wurtzite AlN (space group P63mc), Be on Al's site next to Ti on Al's site, charge +1, spin 1/2, about Cs symmetry, nucleus: Al with 4 N at 1.89 to 1.90 Å, 2.84 Å from the atom with the most spin / DD-PBE0 on HSE06 geometries / aluminum-27 nuclear quadrupole coupling eQV_zz/h 1.43 MHz / ∫(ρ↑ − ρ↓) dV over the atom's Voronoi cell -0.003 electrons